Computed values

At the rev-vdW-DF2 level, Ru(CH2C(CH)CH2)(CO)3 on Ru(10-15) (remark: some starts fell apart, so it may be short-lived) shows a shortest bond between an Ru atom of the adsorbate and an Ru atom of the surface of 2.75 angstrom, a nearest surface Ru distance from adsorbate C of 1.98 angstrom, a nearest surface Ru distance from adsorbate O of 2.31 angstrom, a longest Ru–C bond in the adsorbed species of 2.12 angstrom, a length of the longest C-C bond within the adsorbed species of 1.47 angstrom and a longest C–O bond in the adsorbed species of 1.23 angstrom.